First-principles data

When orthorhombic zinc iron chromium oxide (ZnFeCrO4) in Imma is calculated with r2SCAN+U, the shear modulus μ is 76.6 GPa, the Young's modulus of elasticity is 203 GPa, the Poisson ratio (ν) is 0.32, the mass density is 5.34 g/cc, the modulus of hydrostatic compression is 191 GPa and the universal anisotropy index A^U is 0.31.
When hexagonal ZrPt2Zn3 intermetallic in P6/mmm is calculated with r²SCAN, the shear modulus μ is 65.9 GPa, the Young's modulus of elasticity is 175 GPa, the Poisson ratio (ν) is 0.33, the mass density is 11.7 g/cc, the modulus of hydrostatic compression is 166 GPa and the universal anisotropy index A^U is 0.23.